{"formula": "the aqueous oxidation of the Si-Si bond of SiH(SiH3)2-SiH3 (a cluster model of silicon) by H2O2", "case": "no further explicit waters, etchant at 1 mol/L, one-step oxidation", "xc": "LC-ωPBE-D3(BJ)/SMD//B3LYP-D4", "remark": "this method missed its lab check", "Gibbs energy of the reactant complex relative to the separated reactants (25 °C) [kJ/mol]": 24.7, "Gibbs energy of the transition state relative to the separated reactants (2 Si-O bonds form, Si-Si breaks and O-O breaks, 25 °C) [kJ/mol]": 176.1, "Gibbs energy of the product complex relative to the separated reactants (25 °C) [kJ/mol]": -452.3}
{"formula": "monoclinic HfO2", "sg": "P21/c", "case": "Ir on Hf's site, charge 0, spin 1/2, about C1 symmetry, nucleus: O with 3 Hf at 2.08 to 2.13 Å, 2.67 Å from the atom with the most spin", "xc": "hybrid DFT (HSE06)", "principal ¹⁷O hyperfine value (smallest in size) [MHz]": -16.0, "principal ¹⁷O hyperfine value (middle in size) [MHz]": -16.0, "principal ¹⁷O hyperfine value (largest in size) [MHz]": -46.9, "core-polarization part of the isotropic ¹⁷O hyperfine coupling [MHz]": 8.26}